At the PET-OMAD-S (machine-learned potential) level, Cd4Sb2Te (I4/mmm, No. 139) (remark: without LO-TO splitting) shows a highest optical phonon frequency at Γ of 197 1/cm.

At the PET-OMat-S (machine-learned potential) level, CrFe (Pmma, No. 51) (remark: without LO-TO splitting) shows a highest optical phonon frequency at Γ of 277 1/cm.

At the PBEsol level, TaNbNi4 (P-3m1) (remark: without LO-TO splitting) shows a highest optical phonon frequency at Γ of 391 1/cm.

At the MACE-MPA-0 (machine-learned potential) level, LaYTa2O8 (I-4, No. 82) (remark: without LO-TO splitting) shows a highest optical phonon frequency at Γ of 788 1/cm.